{"compound": "hydrogen transfer from adsorbed CH2NH2 to the Si-terminated TiSi(210) surface (b < c < a setting) to form adsorbed CHNH2", "method": "RPBE//rev-vdW-DF2", "activation barrier from the adsorbed reactant [eV]": 0.91}
{"compound": "fluorine-covered α-cristobalite SiO2(101) at 4.9 F atoms/nm²", "system": "etch step (*O)SiF3 + CF4(g) → *OCF3 + SiF4(g) (CF4 breaking the last Si-O back bond; once the site has reacted with 2 HF), lateral cell size: 1.63 nm²", "method": "transition-state theory on HSE06-D3(BJ)//r2SCAN+rVV10", "remark": "r2SCAN+rVV10 missed its lab check on barriers", "log10 of the rate of crossing the barrier in s⁻¹ (from the gas at 1 Torr, per free site, 25 °C)": -63.0, "log10 of the rate of crossing the barrier in s⁻¹ (from the gas at 1 Torr, per free site, 250 °C)": -35.5, "log10 of the rate of crossing the barrier in s⁻¹ (from the gas at 1 Torr, per free site, 600 °C)": -20.6}
{"compound": "sinoite (disilicon dinitride oxide)", "system": "manganese at the silicon position, lowest-energy configuration for each charge state", "method": "DD-r2SCAN", "remark": "the supercell may bias an open shell's anisotropy; not checked against measurements", "lowest principal value of the elastic dipole (positive if it expands the crystal) (charge 0) [eV]": 0.4, "middle principal value of the elastic dipole (positive if it expands the crystal) (charge 0) [eV]": 2.4, "highest principal value of the elastic dipole (positive if it expands the crystal) (charge 0) [eV]": 9.2}
{"compound": "bare Si(100), with buckled dimers (p(2×2))", "system": "surface Si atom (bonded to 3 Si, and to Br of the adsorbate; 0.3 Å below the adsorbate-free surface's top heavy atom; one of 2 alike) beside reacted Br2 (split into 2 × Br (on Si)), coverage 0.85 per nm²", "method": "r2SCAN+rVV10", "remark": "other products may be lower", "shortest bond length Si-Si [Å]": 2.36, "longest bond length Si-Si [Å]": 2.42, "bond length Si-Br (to the adsorbate) [Å]": 2.24}
{"compound": "dissociative electron ionisation of isolated Zn(O2CH)2 (products: Zn(O2CH), rearranged O2CH⁺, 2 e⁻)", "method": "PBE0-D3(BJ)//ωB97X-D3(BJ)", "remark": "not checked against measurements", "thermochemical threshold energy at 0 K [eV]": 11.94}
{"compound": "reaction MoO2Br2* + Zn* → MoO2Br* + ZnBr* on the Mo(110) surface", "method": "rev-vdW-DF2", "remark": "this method missed its lab check; only an estimate, as no saddle converged", "activation barrier from the separately adsorbed reactants [eV]": 1.38}
{"compound": "Se adatom defect in free-standing monolayer WS2 (2H phase)", "method": "r2SCAN+rVV10", "remark": "not checked against measurements", "binding energy of the free neutral atom to the sheet (positive if bound) [eV]": 1.36}
{"compound": "amorphous InGaZnO4 surface with an OH density of 6.9 nm⁻²", "system": "reaction O-H* + O-SiCl3* → (O)2SiCl2* + HCl (later ligand exchange; following O-H* + SiCl4 → O-SiCl3* + HCl; the grafted Si is bonded to one O of the surface), 1.16 nm² simulation cell", "method": "transition-state theory on RPBE//r2SCAN+rVV10", "remark": "r2SCAN+rVV10 missed its lab check on barriers; may be largely strain; one patch of a glass that a learned potential made", "log10 of the rate constant of crossing the barrier in s⁻¹ (100 °C)": -1.3, "log10 of the rate constant of crossing the barrier in s⁻¹ (200 °C)": 1.3, "log10 of the rate constant of crossing the barrier in s⁻¹ (300 °C)": 2.9, "log10 of the rate constant of crossing the barrier in s⁻¹ (400 °C)": 4.1}
{"compound": "Σ35 (513)[11-2] symmetric tilt grain boundary in fcc Ag", "method": "r2SCAN + Landauer transport", "remark": "this method missed its lab check", "specific resistance [fΩ m²]": 0.0948, "mean electron reflection probability [%]": 7.79, "Landauer conductance per area [×10¹⁵ S/m²]": 0.8214}
{"compound": "1st TS for Si-O cleavage with H2F3⁻(aq) as the etching species and the Si(OSiH3)2F-OSiH3 cluster standing in for SiO2", "system": "3 further explicit waters, etchant at 1 mol/L, associative path; at this point: Si-F forms and H transfer", "method": "ωB97M-V/SMD//B3LYP-D4", "Si-O Wiberg bond order (bond to the leaving group)": 0.70, "intrinsic atomic orbital charge on the central Si [e]": 1.96, "intrinsic atomic orbital charge on the leaving O [e]": -1.01, "Si-F Wiberg bond order (forming bond)": 0.18}
{"compound": "an intermediate of the gas-phase reaction Hf(CH3O)3Cp + HOSiH2OSiH2OH → Hf(OSiH2OSiH2OH)(CH3O)2Cp + CH3OH", "system": "singlet, whose only reacting bonds are the old Hf-O and the old H-O and the new Hf-O and the new H-O, off the path; path: direct proton transfer from the second OH; second reactant: a molecular model of a pair of neighbouring silanols; surface modeled: silica", "method": "ωB97X-D3(BJ)", "Hf-O distance (bond that the reaction breaks) [Å]": 2.38, "Hf-O Mayer bond order (bond that the reaction breaks)": 0.31, "H-O distance (shorter bond that the reaction breaks) [Å]": 0.99, "H-O Mayer bond order (shorter bond that the reaction breaks)": 0.82, "H-O distance (longer bond that the reaction breaks) [Å]": 2.17, "H-O Mayer bond order (longer bond that the reaction breaks)": 0.00}
{"compound": "single Se adatom on a freestanding 1T-ZrSe2 monolayer", "method": "rev-vdW-DF2", "remark": "depends on the cell's size; not checked against measurements", "binding energy of the free neutral atom to the sheet (positive if bound) [eV]": 2.18}
{"compound": "the reaction Rh(acac)(CO)2(g) + 6 HCOOH(g) → Rh(s) + 13 CO(g) + 13/2 H2(g) + 3 H2O(g)", "system": "acac: acetylacetonate", "method": "ωB97M-V with measured sublimation enthalpies", "remark": "this method missed its lab check", "reaction enthalpy at 298 K [eV]": 8.04}
{"compound": "dissociative electron ionisation of an isolated Hf(NH2)2 molecule into Hf(NH2)⁺, neutral NH2 and 2 outgoing electrons", "method": "CCSD(T)//ωB97X-D3(BJ)", "remark": "not checked against measurements; the spin-orbit correction may lower a closed shell slightly too much", "thermochemical threshold energy at 0 K [eV]": 10.79}
{"compound": "bare Ru(0001) surface", "system": "reaction Hf(NMe2)4 → Hf(NMe2)3* + NMe2* (Hf(NMe2)4 = tetrakis(dimethylamido)hafnium) at a full inhibitor layer of acetic acid (bound by AcOH → C2H3O2* + ½ H2; 7.6 per nm²), less one molecule per cell,, in-plane cell area 1.57 nm², pressure of the gas 10 Pa", "method": "transition-state theory on optB88-vdW//r2SCAN+rVV10", "remark": "not checked against measurements; a surface atom is drawn up, over an unknown barrier; from a constrained structure, not a true saddle; the final products' energy is unknown; with estimated vibrations", "log10 of the net rate per site in s⁻¹, ignoring competing reactions (150 °C)": -56.1, "log10 of the net rate per site in s⁻¹, ignoring competing reactions (250 °C)": -46.6, "log10 of the net rate per site in s⁻¹, ignoring competing reactions (350 °C)": -40.2}
{"compound": "the aqueous cleavage of the Si-N bond of Si(NH2)3-NHSi(OH)3 (a cluster model of silicon nitride) by F⁻", "system": "3 further explicit waters, etchant at 1 mol/L, associative path", "method": "ωB97M-V/SMD//B3LYP-D4", "remark": "this method missed its lab check", "electronic energy of the third intermediate relative to the separated reactants (adduct) [kJ/mol]": -60.9, "electronic energy of the fourth transition state relative to the separated reactants (H transfer) [kJ/mol]": -39.7, "electronic energy of the fourth intermediate relative to the separated reactants (adduct) [kJ/mol]": -57.1, "electronic energy of the fifth transition state relative to the separated reactants (Si-N breaks) [kJ/mol]": -43.3, "electronic energy of the product complex relative to the separated reactants [kJ/mol]": -110.4}